compound  symmetry  system  method  remark  formation energy [eV]
ytterbium dialuminide (YbAl2)  Fd-3m  neutral interstitial O atom, 24-atom supercell, Yb-rich conditions  DFT (PBEsol)  -  -3.68
MnAt2  C2/m  neutral antisite Mn on the At sublattice, 36-atom supercell, Mn-rich conditions  r2SCAN+rVV10  -  3.28
Ta3WS7Se  Cm  neutral native S interstitial, 36-atom supercell, referenced to the pure elements  SOGGA  doubtful: it includes the strain energy of another functional's geometry  1.15
Zr7C2N5  P-1  neutral N-on-C antisite, 28-atom cell, from the pure elements  r2SCAN+SOC  doubtful: it includes the strain energy of another functional's geometry  -1.58
Zr6FeSi2  P31m  neutral vacant Si site, 27-atom supercell, referenced to the pure elements  DFT (PBEsol)  -  3.68
Sc5BiSe4  Immm  neutral vacant Sc site (site 2 of 3), 30-atom supercell, referenced to the pure elements  DFT (r2SCAN)  -  0.67
Na2S2O7  P-1  neutral O vacancy (site 7 of 7), 44-atom cell, from the pure elements  DFT (PBEsol)  -  2.42
digallium triselenide (Ga2Se3)  C2/m  neutral vacant Se site (site 3 of 3), 30-atom supercell, Ga-rich conditions  MACE-MPA-0+D3(BJ) (machine-learned potential)  -  0.69
MgSe2  R-3m  neutral Se-on-Mg antisite, 24-atom cell, Se-rich  DFT (r2SCAN)  doubtful: the cell's symmetry or starting geometry may have kept it from a lower structure  2.00
Ge4Si11C  Cm  neutral antisite C on the Si sublattice (site 11 of 11), 32-atom supercell, referenced to the pure elements  DFT (r2SCAN)  doubtful: it includes the strain energy of another functional's geometry  1.17
Y8GaGe3Te4  R-3m  neutral antisite Te on the Y sublattice (next to 3 Ge and 3 Te), 32-atom supercell, referenced to the pure elements  PET-OMAD-S (machine-learned potential)  -  2.66
ordered InSe0.5S0.5  -  neutral vacant In site (next to 1 In, 2 S and 1 Se) in a sheet, 32-atom supercell, referenced to the pure elements  DFT (PBEsol)  -  2.72
KAg3CdC6N6  P312  neutral H interstitial, 34-atom cell, from the pure elements  DFT (LDA)  doubtful: it includes the strain energy of another functional's geometry  1.34
Ti4WAl2C3  R3m  neutral W-on-Ti antisite (site 3 of 4), 40-atom cell, from the pure elements  DFT (r2SCAN)  -  1.00
MnFe15  Pm-3m  neutral vacant Fe site (site 2 of 4), 32-atom supercell, Fe-rich conditions  DFT (PBEsol)  -  2.45
HfOsP  P31m  neutral antisite Os on the Hf sublattice, 27-atom supercell, referenced to the pure elements  DFT (r2SCAN)  -  3.24
YAg5Al7  C2  neutral Ag vacancy (next to 4 Ag and 6 Al), 26-atom cell, from the pure elements  DFT (LDA)  doubtful: it includes the strain energy of another functional's geometry  1.01
Ga7AlAs7Sb  R3m  neutral Ga vacancy (site 4 of 7), 48-atom cell, from the pure elements  r2SCAN+rVV10  doubtful: it includes the strain energy of another functional's geometry  3.68
BaCaGa  P4/nmm  neutral antisite Ca on the Ba sublattice, 24-atom supercell, referenced to the pure elements  DFT (r2SCAN)  -  0.26
In5Bi2Te  Fmm2  neutral Bi vacancy, 32-atom cell, from the pure elements  r2SCAN+SOC  doubtful: it includes the strain energy of another functional's geometry  0.61
Sr2Fe2OSe2F2  I4/mmm  neutral vacant Fe site, 36-atom supercell, referenced to the pure elements  DFT (r2SCAN)  doubtful: the reference from which the result counts may be unsound  0.32
ZnGaSnSb3  Imm2  neutral antisite Sn on the Ga sublattice, 30-atom supercell, referenced to the pure elements  DFT (r2SCAN)  doubtful  0.82
MgAuF5  P-1  neutral Mg vacancy, 28-atom cell, from the pure elements  MACE-MPA-0 (machine-learned potential)  -  11.25
MgRh2Al  Fm-3m  neutral interstitial O atom, 32-atom supercell, referenced to the pure elements  DFT (r2SCAN)  -  -0.14